DFT results

With rigid-ion Morse (force field), we obtain for Zn₂MgO₃ (Cm, #8) an energy per atom referenced to the Cmc21-ordered phase with 56% unlike pairs of 0.661 meV/atom.